Computed values

Calculations on hexagonal Ag$_2$La (P6/mmm) with DFT-r2SCAN yield an imaginary dielectric function ε$_2$ (interband only) at 3 eV of 5.5 and an imaginary dielectric function ε$_2$ (interband only) at 5 eV of 6.5.
Calculations on rhombohedral SbAsP$_2$ (R3m) with r²SCAN+rVV10 yield an imaginary dielectric function ε$_2$ (interband only) at 3 eV of 23 and an imaginary dielectric function ε$_2$ (interband only) at 5 eV of 9.5.